With r²SCAN, we obtain for a Zn atom (bonded to 4 O; to 5 O without the defect; 2.50 Å from the defect) at an O vacancy holding two H (charge 0; as two H on metals; the missing O was bonded to 2 In, 1 Ga and 1 Zn; nearest metals In at 2.0 Å, Ga at 2.3 Å, In at 2.5 Å, Zn at 2.5 Å and Zn at 3.4 Å) in amorphous InGaZnO4 of low density (4.75 g/cm³) (remark: such values missed their lab check; a learned potential made the glass) a nuclear quadrupole coupling constant C_Q of ⁶⁷Zn of -44.4 MHz and an asymmetry parameter of the nuclear quadrupole interaction of 0.76.